First-principles data

At the PBE level, a nanosheet of BiSbTe3 shows an electron affinity of 4.3 eV. At the RPBE level, IrYC2 [Amm2, #38] (on the lattice of YCoC2) shows a density of states within about 0.2 eV of the Fermi energy of 0.316 states/eV per atom and an avg. Fermi velocity vF of 4.094 10⁵ m/s. At the HSE06@PBE level, HfP2S6 [Fdd2, #43] shows a calculated energy band gap of 3.4 eV. At the PBEsol level, ZrHfSrBaO6 [R-3m, #166] (+2% uniaxial strain along [1-100], other dimensions held) shows an effective mass of electrons of 0.48 m0. According to HSE06@PBE, GaAl5As6 [Pmm2] (-3% biaxial strain in the (001) plane) has a calculated direct gap Eg,dir of 2.163 eV. According to SevenNet-l3i5 (machine-learned potential), Ru2CaSrO6 [I-42m, #121] has a ΔHf of -1.8 eV per atom. At the PBE+D3(BJ) level, TaAlCl8 [P2, #3] shows a ΔHf of -1.5 eV per atom. At the PBE level, AlIn2As3 [I-4m2, #119] shows a compression modulus of 54 GPa. At the LDA level, rutile SnO2 [P42/mnm] shows a hole effective mass mh* harmonically averaged over directions of 1.338 m0. According to PET-OMAD-S (machine-learned potential), WPdGe [P-62m] has an elastic constant C44 of 97.25 GPa, an isotropic Poisson ratio (VRH) of 0.345, a longitudinal acoustic velocity (polycrystalline average) of 4.960 km s⁻¹, a shear sound speed (polycrystalline) of 2.411 km s⁻¹ and a Debye temperature from elastic wave velocities of 328.1 K. According to PET-MAD-S 1.6 (machine-learned potential), ZrSiTe (zirconium silicon telluride) [P4/nmm, #129] (on the lattice of ZrSiSe) has a GH of 81.66 GPa, an E_Hill of 206.9 GPa, an elastic constant C11 of 254.3 GPa, an elastic constant C12 of 126.9 GPa, an elastic constant C13 of 117.5 GPa and an elastic constant C33 of 153.8 GPa. At the PET-OMAD-S (machine-learned potential) level, LiPd7 [Fm-3m] shows a volume per atom of 14 A^3/atom. According to MACE-MPA-0 (machine-learned potential), CaRbBr2I [Pmma, #51] (remark: without LO-TO splitting) has a highest phonon wavenumber at q = 0 (without LO–TO splitting) of 188 cm⁻¹. According to mBJ, Na2CO3 [C2/m] (+3% biaxial strain in the (001) plane) (remark: doubtful) has an effective mass of electrons of 4.09 m0. According to PBEsol+SOC, Heusler SnNi2Li (+1% biaxial strain in the (110) plane) has a density of states within about 0.2 eV of the Fermi energy of 0.650 states/eV per atom and an avg. Fermi velocity vF of 5.083 10⁵ m/s. At the HSE06 level, SeF4 [P212121] shows a calculated direct gap Eg,dir of 5.561 eV.